formula, symmetry, system, functional, result
CoNi2Cl5Br, Cm, -, vdW-DF2, largest local magnetic moment (spin contribution) 2.533 μB
(11-20) NaNCO surface, R3m, 5.2 Å thick film, GGA-PBE, EA 1.5 eV